When hexagonal Zr$_{3}$C$_{2}$S [#194] is calculated with PBEsol, the lowest zone-centre optic mode frequency (negative when imaginary) is 77.27 cm-1, the phonon resistivity ρ$_{ph}$ perpendicular to c at room temperature is 15.39 uOhm cm, the c-axis electron-phonon resistivity at room temperature is 27.56 uOhm cm, the λ$_{e}$-ph is 0.158 and the electron mean free path λ (300 K) is 18.15 nm.

We ran HSE06 on rhombohedral Y$_{2}$S$_{3}$ [#148] and found that its calculated smallest direct gap is 3.607 eV. Measurements on Y2S3 (monoclinic, P21/m) find a band gap of 2.58 eV.

When AgInGa [Ima2] (on the lattice of AgInSn) is calculated with PBEsol, the λ$_{e}$-ph is 1.609 and the electron mean free path λ (300 K) is 3.200 nm.

When cubic NiAlGe [#216] is calculated with AM05, the mean atomic volume is 14.4 A^3/atom.

When hexagonal Nb$_{3}$CoAl$_{3}$Si$_{2}$ [#189] is calculated with LDA, the formation energy is -0.56 eV per atom.

We ran LDA on ScGe2GaSeS4 [Cm] and found that its formation energy is -0.81 eV per atom.

When orthorhombic LiTlI$_{2}$ [#63] is calculated with r2SCAN, the m$_{e}$* is 0.43 m_0.

When orthorhombic CuRh$_{2}$Al$_{4}$ [#65] is calculated with PET-OMat-S (machine-learned potential), the lowest zone-centre optic mode frequency (negative when imaginary) is 105.8 cm-1.

We ran HSE06 on MgW2Si2 [P4/mbm] and found that its calculated electronic band gap is 0.00 eV.

When rhombohedral CdAlAsTe [#160] is calculated with PBEsol+D3(BJ) (remark: doubtful: the gap is so narrow that the bands may be inverted), the m$_{e}$* is 0.05 m_0.

We ran SevenNet-0+D3(BJ) (machine-learned potential) on cubic CsRbHgTe [#216] and found that its formation energy is -0.73 eV per atom.

When alpha-GeTe [#160] (strained +1.5% in shear between [0001] and [1$\bar{1}$00]) is calculated with HSE06, the calculated electronic band gap is 0.71 eV. Experimentally, unstrained GeTe (R3m) has an optical gap of 0.8 eV (crystalline, approximate absorption edge, probably Burstein-shifted above the true gap).